First-principles data

Within r2SCAN, C trapped at a vacancy in W (Pm-3n) (the lowest of the inequivalent W sites, C next to 6 W) is found to have a minimum C-W distance of 2.19 Å and an off-centre distance of carbon from the closest ideal tungsten site (vacated) of 1.20 Å.